Crystal, Symmetry, Method, Mean density of states in a window of roughly ±0.2 eV centred on EF [states/eV per atom]
Pt₄Zn₃Ga, I4/mmm, HSE06, 0.167